Computed values

DFT (r2SCAN) gives a Zn atom (bonded to 4 O; to 5 O without the defect; 3.85 Å from the defect) at an O vacancy holding two H (charge 0; as two H on metals; the missing O was bonded to 2 In, 1 Ga and 1 Zn; nearest metals In at 2.1 Å, In at 2.1 Å, Ga at 2.3 Å, Zn at 2.8 Å and Ga at 3.3 Å) in amorphous phase of In-Ga-Zn-O with 3:1:2 cation stoichiometry (remark: not checked against measurements; a learned potential made the glass; includes a lasting rearrangement of the glass; with the core hole its sign may differ) an initial-state zinc 1s core-electron binding energy minus its mean value in the film without defects of -0.18 eV and a Zn 1s binding energy shift in the initial-state approximation, relative to the same atom without the defect of -0.30 eV.